DFT results

At the r2SCAN with a full core hole level, the O atom (of those within 4 Å) whose 1s level changes most at an O vacancy (charge 0) in amorphous In-Ga-Zn oxide (In:Ga:Zn = 1:3:2) (remark: such values missed their lab check; a learned potential made the glass) shows a site-averaged oxygen K-edge X-ray absorption centroid shift (3 sites bonded to 1 indium and 2 gallium atoms, each referenced to the same atom without the defect) of -0.23 eV and a shift of the centroid of the O K-edge absorption (relative to the same atom without the defect, mean over the 3 sites where it's bonded to 1 In, 2 Ga and 1 Zn) of -0.06 eV.

At the LAK with a full core hole on r2SCAN geometries level, the O atom (of those within 4 Å) whose 1s level changes most at an O vacancy (charge +2) in amorphous InGaZnO_x (In/Ga/Zn molar ratio 5/1/6) (remark: such values missed their lab check; a learned potential made the glass; some sites aren't minima in HSE06; some sites include a lasting rearrangement of the glass) shows a site-averaged oxygen K-edge X-ray absorption centroid shift (16 sites, each referenced to the same atom without the defect) of -0.09 eV, a shift in the center of gravity of the O K-edge absorption spectrum relative to the same atom in the defect-free structure, lowest value among 16 sites of -0.42 eV, a maximum signed shift among 16 sites of the O K-edge NEXAFS centroid from that of the same atom in the defect-free cell of 0.19 eV and a spread (1 s.d.) of the shift in the centre of gravity of the O K-edge absorption among 16 sites of 0.19 eV.

According to r2SCAN with half a core hole, a hydroxyl's O at interstitial H (charge +1) in InGaZnO4 in the amorphous state (remark: such values missed their lab check; a learned potential made the glass; some sites aren't minima in HSE06; some sites include a lasting rearrangement of the glass) has a site-averaged oxygen K-edge X-ray absorption centroid shift (8 sites bonded to 1 indium and 1 gallium atoms, each referenced to the same atom without the defect) of 1.41 eV, a shift of the centroid of the O K-edge absorption (relative to the same atom without the defect, mean over the 8 sites where it's bonded to 1 In, 1 Ga and 1 Zn) of 1.17 eV, a site-averaged oxygen K-edge X-ray absorption centroid shift (4 sites bonded to 1 indium and 1 zinc atoms, each referenced to the same atom without the defect) of 1.13 eV and a site-averaged oxygen K-edge X-ray absorption centroid shift (11 sites bonded to 1 indium and 2 zinc atoms, each referenced to the same atom without the defect) of 1.39 eV.

At the LAK with a full core hole on r2SCAN geometries level, the O atom (of those within 4 Å) whose 1s level changes most at an O vacancy (charge 0) in amorphous In-Ga-Zn oxide (In:Ga:Zn = 5:1:3) (remark: such values missed their lab check; a learned potential made the glass; some sites may ionize in a larger cell; some sites aren't minima in HSE06) shows a site-averaged oxygen K-edge X-ray absorption centroid shift (15 sites, each referenced to the same atom without the defect) of -0.07 eV, a shift in the center of gravity of the O K-edge absorption spectrum relative to the same atom in the defect-free structure, lowest value among 15 sites of -0.39 eV, a maximum signed shift among 15 sites of the O K-edge NEXAFS centroid from that of the same atom in the defect-free cell of 0.21 eV and a spread (1 s.d.) of the shift in the centre of gravity of the O K-edge absorption among 15 sites of 0.19 eV.